First-principles data

rev-vdW-DF2 run on amorphous SiO2 with 4.1 OH per nm², band of the skeletal bend at Si bonded to C and three O (mixed with the symmetric Si-O stretch of O bonded to two Si; the higher in wavenumber of 2 such; one mode per cell) at the reacting site after the step O-H* + SiPh(OMe)3 → O-SiPh(OMe)2* + MeOH, 1.5 nm² cell (remark: such values missed their lab check in r2SCAN+rVV10; one small patch, and a learned potential made the glass; the product may have lower forms; less sure, as it couples to atoms that were held) finished: harmonic wavenumber = 746 cm-1